ordered CuAlS1.5Se0.5 (C2) by DFT (PBEsol) => hole effective mass (harmonic mean over directions) 0.536 m₀
SrSi6N8 (Imm2), shear strain of +3% between the [001] and [100] directions by DFT (PBEsol) => hole effective mass (harmonic mean over directions) 1.446 m₀, E_strain 3.873 meV/atom, shear stress component 3.512 GPa
MgGeO3 (C2/m) by DFT (PBEsol) (remark: doubtful) => hole effective mass (harmonic mean over directions) 7.672 m₀
TiSi2O6 (C222) by DFT (PBEsol) => hole effective mass (harmonic mean over directions) 2.113 m₀
YSc2GaN4 (Cm), at 8 GPa by DFT (PBEsol) => hole effective mass (harmonic mean over directions) 0.503 m₀
Ge3Si3N8 (Pm), -1% biaxial strain in the (010) plane by DFT (PBEsol) => hole effective mass (harmonic mean over directions) 1.148 m₀, average of the two in-plane principal stresses (tension taken as positive) -4.994 GPa
Bi3GaO6 (R3) by DFT (PBE) (remark: doubtful) => hole effective mass (harmonic mean over directions) 1.119 m₀
HgMg7Te8 (Pm) by r²SCAN+D4 => hole effective mass (harmonic mean over directions) 0.440 m₀
Li2Si2O5 (Ccc2), +3% biaxial strain in the (001) plane by GLLB-SC (remark: doubtful) => hole effective mass (harmonic mean over directions) 5.881 m₀
ordered W0.25Mo0.75S2 (Pmm2), (010) plane strained biaxially by +3%, remaining dimensions unchanged by optB86b-vdW => hole effective mass (harmonic mean over directions) 0.686 m₀
GaAlN2 (Cm) by PBEsol+D3(BJ) => hole effective mass (harmonic mean over directions) 0.592 m₀
corundum-type In2O3 (R-3c), +3% isotropic strain within the (0001) plane by DFT (PBE) => hole effective mass (harmonic mean over directions) 2.422 m₀